With revTPSS, we obtain for Li3La3Pd2PtSi3 in Imm2 (on the lattice of Li3Sc3Pd2PtSi3) (remark: doubtful) a direction-averaged hole mass mh (harmonic mean) of 0.482 mₑ. Calculations on MgLu2SiSe6 in R-3 with r2SCAN yield a formation enthalpy of -1.30 eV per atom. Calculations on BaCdO2 in P4/mmm with HSE06 yield a polycrystalline shear modulus in the Voigt-Reuss-Hill approximation of 45.01 GPa, a Hill Young's modulus EH of 116.2 GPa, a c11 of 142.5 GPa, a c12 of 69.82 GPa, a c13 of 59.84 GPa and a c33 of 172.7 GPa. With HSE06, we obtain for ordered Cd0.25Hg0.5Zn0.25S in Ama2 a formation enthalpy of -0.51 eV per atom. Calculations on ScC2 in C2/m with PET-OMat-S (machine-learned potential) yield a B0 of 97 GPa. With MACE-MPA-0 (machine-learned potential), we obtain for Lu5FeAg4 in P4/mmm a polycrystalline shear modulus in the Voigt-Reuss-Hill approximation of 32.29 GPa, a Hill Young's modulus EH of 83.34 GPa, a c11 of 103.7 GPa, a c12 of 38.05 GPa, a c13 of 51.54 GPa and a c33 of 109.5 GPa. With r2SCAN+rVV10, we obtain for MgHf3N4 in I4/mmm a calculated electronic band gap of 0.00 eV. With PET-OMAD-S (machine-learned potential), we obtain for HfV3CN2 in Imm2 a B0 of 234 GPa. With PBEsol, we obtain for Hf2Fe7 in C2/m (+3.38% shear strain between [100] and [010]) a magnetic moment of 1.44 μB per atom. With AM05, we obtain for MnAl2TiO6 in R3 (-0.5% biaxial strain in the (0001) plane) (remark: not the ground state) a largest local magnetic moment (spin contribution) of 4.428 μB. With PET-MAD-S 1.6 (machine-learned potential), we obtain for ordered Zr0.5Ti0.5N in C2 (-3% biaxial strain in the (010) plane) an energy difference ΔE with respect to the unstrained lattice of 29.06 meV per atom and a ⟨σ∥⟩ (tension positive) of -15.01 GPa. With r2SCAN, we obtain for LaCuF6 in R-3 a formation enthalpy of -3.02 eV per atom. With LDA, we obtain for NaHg in Pm-3m (remark: doubtful: it includes the strain energy of another functional's geometry) a formation enthalpy of -0.25 eV per atom. Experimentally, NaHg (Cmcm) has a formation enthalpy of -43 kJ/mol (298 K). With r2SCAN, we obtain for CoNiSi2 in Pmc2_1 (+1% biaxial strain in the (001) plane, other dimensions held) a DOS within ~0.2 eV of EF of 0.317 states/eV per atom, an energy difference ΔE with respect to the unstrained lattice of 2.868 meV per atom and a ⟨σ∥⟩ (tension positive) of 3.937 GPa. Calculations on C14H14Cl2N2OHg in P-1 (on the lattice of C14H14Cl2N2OZn) with HSE06+D3 yield a calculated minimum direct band gap of 2.879 eV. With r2SCAN, we obtain for lead scandium tantalum oxide in P4/mmm a mass density of 9.065 g/cm³, a mean nearest-neighbor separation of 2.145 Å, a unit-cell parameter a of 4.056 Å, a c lattice constant of 8.197 Å and a mean Pb-site bond distance (CN = 12) of 2.888 Å. With r2SCAN+D3(BJ), we obtain for Hf2PtS2Se4 in Cm (-2% uniaxial strain along [001]) a calculated electronic band gap of 0.98 eV. With PET-OMat-S (machine-learned potential), we obtain for H4MnBi3NS6 in R3 a c44 of 16.67 GPa, a Poisson's ratio νH in the Hill approximation of 0.316, a polycrystalline longitudinal sound velocity of 2.773 km/s, a polycrystalline shear wave velocity of 1.437 km/s and a Debye temperature from elastic constants of 176.3 K. With PBEsol, we obtain for Ta5Al in Cmmm a DOS within ~0.2 eV of EF of 0.937 states/eV per atom. With r2SCANh, we obtain for La2PbHfO6 in R3 (on the lattice of La2PbTiO6) a strong optical absorption onset E_onset at 10 μm⁻¹ of 4.392 eV, a reflectance R at λ = 589 nm of 13.81 %, a refractive index at 589 nm of 2.183, an absorption index k at 589 nm of 0.000, a refractive index at 193 nm of 2.813 and an absorption index k at 193 nm of 0.696. Calculations on Ca3ZrTiRuO9 in Amm2 with r2SCAN yield a cell volume per atom of 12.3 Å³ per atom. Calculations on ordered Ta0.5Nb0.5As in Imm2 (+1.2% biaxial strain in the (001) plane) with HSE06 yield a cell volume per atom of 17.3 Å³ per atom. Calculations on Ni4P2O9 in Pnma with r2SCAN yield a magnetic moment of 0.53 μB per atom. Calculations on Li4CoN2 in Immm with PBEsol+DMFT yield a calculated electronic band gap of 1.75 eV. Calculations on LiCdCl3 in Cmc2_1 with mBJ yield a calculated minimum direct band gap of 5.223 eV. Calculations on LiBa2CuSb2 in P-6m2 with PBEsol yield a cell volume per atom of 29.3 Å³ per atom. Calculations on indium orthoniobate in P2/c (-1% biaxial strain in the (001) plane) with HSE06 yield a calculated electronic band gap of 4.93 eV. With r2SCAN, we obtain for IrAlF6 in R-3 a calculated electronic band gap of 2.78 eV. With MACE-MPA-0 (machine-learned potential), we obtain for CaMgLa2O5 in Immm a cell volume per atom of 15.0 Å³ per atom. Calculations on germanium-III (+3% biaxial strain in the (100) plane, other dimensions held) with HSE06 yield a mean nearest-neighbor separation of 2.501 Å, a smallest first-neighbour distance of germanium of 2.501 Å and a d_max from Ge to its first coordination shell of 2.559 Å. Calculations on C3H3N7S3 in P-1 (at 3 GPa) with rVV10 (remark: doubtful: the cell isn't fully relaxed) yield a CBM effective mass of 0.85 mₑ. Calculations on Si2H7NS in Cc (+0.75% biaxial strain in the (001) plane) with TASK yield a calculated electronic band gap of 4.22 eV.